Simulation summary

Formula	Space group	Case	Theory	Result
InAl3C3	No. 187	neutral native Al interstitial (Al_i), supercell of 28 atoms	LAK	density of electronic states g(E) within roughly 0.4 eV on either side of the Fermi level 0.111 states/eV per atom
orthorhombic cesium lead tribromide (010) surface	-	d_slab = 4.7 Å	HSE06@PBE	theoretical energy gap 4.6 eV